Compound & Space group & System & Theory & Remark & Result \\
\hline
(110) MgF2 surface & - & ligand transfer F* + Si(CH3)3(NMe2) → NMe2* + SiF(CH3)3, which hands NMe2 to a top Mg atom (originally bonded to 5 F), 1.58 nm^2 surface supercell & HSE06-D3(BJ)//r2SCAN+rVV10 & not checked against measurements & pre-reaction adsorption energy, negative for a bound state -1.35 eV; energy of reaction between the separated reactants and the separated products 1.37 eV; reaction energy from the separated reactants to the adsorbed products, before desorption 0.41 eV; desorption energy (E_des) of the gas-phase product 0.96 eV \\
wurtzite GaN & No. 186 & beryllium–zinc defect pair (BeGa–ZnGa), charge -1, spin 1/2, about C1 symmetry, nucleus: Be with 4 N at 1.80 to 1.83 Å, part of the defect, 1.81 Å from the atom with the most spin & HSE06 hybrid DFT & - & isotropic hyperfine coupling constant for ⁹Be 3.96 MHz; axial component b of the beryllium-9 hyperfine tensor (A∥ = A_iso + 2b) -0.98 MHz; quadrupole interaction constant eQV_zz/h for ⁹Be 0.28 MHz; EFG asymmetry parameter η 0.42; net unpaired spin inside the atomic Voronoi polyhedron -0.004 electrons; spin-up minus spin-down s occupation in the atom's PAW sphere -0.003 electrons \\